First-principles data

When BaCaAs2 [P-6m2] (-1% uniaxial strain along [1-100]) is calculated with LDA (remark: without LO-TO splitting), the highest-frequency Γ mode without LO–TO splitting is 229 cm⁻¹.